First-principles data

| compound | space group | case | theory | result |
|---|---|---|---|---|
| FeGaO3 | P63/mmc | (10-10) surface | r2SCAN+U | specific surface energy 1.10 J m-2 |
| La2CoTiS5 | P21/c | - | r2SCAN+rVV10 | calculated minimum direct band gap 0.63 eV |